According to rVV10, monoclinic Bi2ScSbTe6 (space group Pm) (remark: doubtful) has a mean electron mass of 0.25 m_e.

According to DFT (PBEsol), trigonal Zn6S5Se (space group P31m) has a mean electron mass of 0.16 m_e.